DFT results

Rh in Fm-3m, randomly placed Mo atoms on Rh sites, 12.0 per 100 lattice sites | DFT-PBEsol | rms displacement u$_{rms}$ of atoms from their lattice sites 0.04 Å | peak principal strain w.r.t. the perfect crystal of equal volume, any cell, error up to 2 percentage points 0.1 %
Ir in Fm-3m, randomly placed Pd atoms on Ir sites, 2.9 per 100 lattice sites | DFT-PBEsol | rms displacement u$_{rms}$ of atoms from their lattice sites 0.01 Å | peak principal strain w.r.t. the perfect crystal of equal volume, any cell, error up to 2 percentage points 0.1 %
AlNi in Pm-3m, randomly placed Cu atoms on Ni sites, 25.0 per 100 lattice sites, or 50% of the Ni sites | DFT-PBEsol | rms displacement u$_{rms}$ of atoms from their lattice sites 0.05 Å | peak principal strain w.r.t. the perfect crystal of equal volume, any cell, error up to 2 percentage points 0.3 %
CoSi$_{2}$ in Fm-3m, randomly placed Co atoms on Si sites, 12.1 per 100 lattice sites, or 18% of the Si sites, begun with parallel moments | DFT-PBEsol | rms displacement u$_{rms}$ of atoms from their lattice sites 0.03 Å | peak principal strain w.r.t. the perfect crystal of equal volume, any cell, error up to 2 percentage points 0.3 %
Ta in Im-3m, randomly placed Ru atoms on Ta sites, 12.0 per 100 lattice sites | DFT-PBEsol | rms displacement u$_{rms}$ of atoms from their lattice sites 0.06 Å | peak principal strain w.r.t. the perfect crystal of equal volume, any cell, error up to 2 percentage points 0.2 %
AlNi$_{3}$ in Pm-3m, randomly placed Ni atoms on Al sites, 12.0 per 100 lattice sites, or 48% of the Al sites, begun with parallel moments | DFT-PBEsol | rms displacement u$_{rms}$ of atoms from their lattice sites 0.02 Å | peak principal strain w.r.t. the perfect crystal of equal volume, any cell, error up to 2 percentage points 0.1 %
Si$_{2}$V in P6$_{2}$22, randomly placed interstitial O atoms, 12.2 per 100 lattice sites, begun with parallel moments | DFT-PBEsol (remark: the interstitials may not be on their most stable site) | rms displacement u$_{rms}$ of atoms from their lattice sites 0.21 Å | peak principal strain w.r.t. the perfect crystal of equal volume, any cell, error up to 2 percentage points 1.2 % | mean number of silicon neighbours around an interstitial 2 | mean number of vanadium neighbours around an interstitial 2
NiSi in Pnma, randomly placed Rh atoms on Ni sites, 12.0 per 100 lattice sites, or 24% of the Ni sites | DFT-PBEsol (remark: a cell changed shape, which a film might not allow) | rms displacement u$_{rms}$ of atoms from their lattice sites 0.07 Å | peak principal strain w.r.t. the perfect crystal of equal volume, any cell, error up to 2 percentage points 3.4 %
Si$_{2}$Ti in Fddd, randomly placed Pd atoms on Ti sites, 2.9 per 100 lattice sites, or 9% of the Ti sites | DFT-PBEsol | rms displacement u$_{rms}$ of atoms from their lattice sites 0.05 Å | peak principal strain w.r.t. the perfect crystal of equal volume, any cell, error up to 2 percentage points 0.5 %
TiAl in P4/mmm, randomly placed interstitial O atoms, 5.9 per 100 lattice sites | DFT-PBEsol | rms displacement u$_{rms}$ of atoms from their lattice sites 0.09 Å | peak principal strain w.r.t. the perfect crystal of equal volume, any cell, error up to 2 percentage points 0.4 % | mean number of aluminum neighbours around an interstitial 1.2 | mean number of titanium neighbours around an interstitial 4
Mo in Im-3m, randomly placed Zr atoms on Mo sites, 12.0 per 100 lattice sites | DFT-PBEsol | rms displacement u$_{rms}$ of atoms from their lattice sites 0.06 Å | peak principal strain w.r.t. the perfect crystal of equal volume, any cell, error up to 2 percentage points 0.1 %